C8H4N2S2 [P2_1/c] by PBEsol+D3(BJ) (remark: doubtful) -> conduction-band effective mass 6.96 m₀
C3H8ClNO4 [P2_1/c], at 4 GPa by rVV10 -> conduction-band effective mass 1.70 m₀
cesium lead bromide CsPbBr3 [P4/mbm], -3% uniaxial deformation along [001], cell otherwise fixed by r²SCAN (remark: doubtful: the result may have an error that comes from the set-up or the analysis) -> conduction-band effective mass 0.26 m₀
Y4Bi2Se9 [P-1], on the lattice of Bi2Sb4Se9 by HSE06+D3(BJ) (remark: doubtful) -> conduction-band effective mass 0.57 m₀
rubidium cobalt hydride Rb3CoH6 [Fm-3m], +1.2% (111) biaxial strain by r²SCAN -> conduction-band effective mass 0.73 m₀
alpha-MnSO4, strained +3% in shear between [010] and [100] by PBEsol -> conduction-band effective mass 1.73 m₀
C4H4GaI3N2 [P-1], (001) biaxial strain, ε_∥ = +1.6%, ε_⊥ = 0 by r2SCAN+D3(BJ) -> conduction-band effective mass 5.14 m₀
CsRb2Ag3As2 [R-3m], -3% biaxial strain in the (0001) plane by r²SCAN -> conduction-band effective mass 0.27 m₀
hafnium zirconium palladium sulfide HfZrPdS6 [P1], (010) biaxial strain, ε_∥ = +2%, ε_⊥ = 0 by HLE16 (remark: doubtful) -> conduction-band effective mass 0.92 m₀
sodium yttrium oxide NaYO2 [R-3m] by r2SCAN+rVV10 -> conduction-band effective mass 0.88 m₀
C10H4Br2N4S4 [P2_1/c], at 2 GPa by rVV10 -> conduction-band effective mass 1.65 m₀
CoPSe4 [C2/m] by BEEF-vdW (remark: doubtful: the gap is so narrow that the bands may be inverted) -> conduction-band effective mass 2.62 m₀